* Nb3Ti2Se7Te3 (P3m1): HSE near-Fermi-level density of states (DOS, window half-width ≈ 0.4 eV) 0.375 states/eV per atom
* Pb7HgSe7Te (P3m1): LAK near-Fermi-level density of states (DOS, window half-width ≈ 0.4 eV) 0.068 states/eV per atom
* ordered Rh₃Al₂.₅Ga₁.₅ (#6): r²SCAN near-Fermi-level density of states (DOS, window half-width ≈ 0.4 eV) 0.407 states/eV per atom
* BaSrRu₂O₆ (#194), at 2 GPa: rMS-RPBEl near-Fermi-level density of states (DOS, window half-width ≈ 0.4 eV) 0.565 states/eV per atom
* Ba₄ZnAg₂Al (#5): GGA-PBEsol near-Fermi-level density of states (DOS, window half-width ≈ 0.4 eV) 0.867 states/eV per atom, total energy with respect to the Pmm2 configuration with 50% unlike-atom pairs -1.343 meV per atom
* MnNi5 (Imm2): HSE (remark: not the ground state) near-Fermi-level density of states (DOS, window half-width ≈ 0.4 eV) 0.335 states/eV per atom, spin polarisation of the electronic states near the Fermi level -22.22 %, largest on-site spin moment 4.157 μB
* LiRuO₃ (#167): TPSS near-Fermi-level density of states (DOS, window half-width ≈ 0.4 eV) 0.614 states/eV per atom
* Ba₆Bi₃N₂ (#139): r²SCAN near-Fermi-level density of states (DOS, window half-width ≈ 0.4 eV) 1.193 states/eV per atom
* ScTaZn4 (P63mc): HISS near-Fermi-level density of states (DOS, window half-width ≈ 0.4 eV) 0.742 states/eV per atom
* HfZr₃Ti₃Sn (#156): GGA-PBEsol near-Fermi-level density of states (DOS, window half-width ≈ 0.4 eV) 1.119 states/eV per atom
* BaAgNiAl5 (C2/m), +1.5% uniaxial strain along [010], other dimensions held: optPBE-vdW near-Fermi-level density of states (DOS, window half-width ≈ 0.4 eV) 0.330 states/eV per atom
* ordered In₀.₆₂₅Ga₀.₃₇₅Te (#156), on the lattice of In5Ga3Se8: GGA-PBEsol near-Fermi-level density of states (DOS, window half-width ≈ 0.4 eV) 0.060 states/eV per atom